Computed values

| Crystal | Symmetry | System | Theory | Result |
|---|---|---|---|---|
| PdTeI | P42/mmc | point defect Br_Te, 1 in 8 | WC | electronic DOS in a window of about ±0.4 eV centered on the Fermi energy 0.486 states/eV per atom |
| Ca2Zn3Ga4Al | P-4m2 | neutral Ca vacancy, 40-atom cell | DFT (r2SCAN) | electronic DOS in a window of about ±0.4 eV centered on the Fermi energy 0.280 states/eV per atom |
| USbBi | P4/nmm | point defect Pb_Sb, 1 in 8 | DFT (LDA) | electronic DOS in a window of about ±0.4 eV centered on the Fermi energy 2.332 states/eV per atom; spin polarization near E_F 1.61 %; total magnetic moment per cell 0.486 μ_B; maximum local spin moment 1.881 μ_B |
| Zr5Ge4 | P63/mcm | point defect Sc_Zr (8-fold site), 1 in 20 | DFT (r2SCAN) | electronic DOS in a window of about ±0.4 eV centered on the Fermi energy 0.531 states/eV per atom |
| Hf5Ge4 | P63/mcm | point defect V_Hf (q = 0) (8-fold site), 36-atom cell | N12 | electronic DOS in a window of about ±0.4 eV centered on the Fermi energy 0.457 states/eV per atom |
| CaCo5Zn7 | C2 | point defect Zn_Co (q = 0) (next to 4 Co and 6 Zn), 26-atom cell | HSEsol | electronic DOS in a window of about ±0.4 eV centered on the Fermi energy 0.251 states/eV per atom; spin polarization near E_F 9.26 %; total magnetic moment per cell 14.2 μ_B; maximum local spin moment 2.091 μ_B |
| Hf4GaC3 | P63/mmc | N substituting for C (site 2 of 2), 1 in 18 | DFT (r2SCAN) | electronic DOS in a window of about ±0.4 eV centered on the Fermi energy 0.185 states/eV per atom |
| Ru2CoAl3 | P4/mmm | point defect V_Al (q = 0) (8-fold site), 24-atom cell | rSCAN | electronic DOS in a window of about ±0.4 eV centered on the Fermi energy 0.798 states/eV per atom |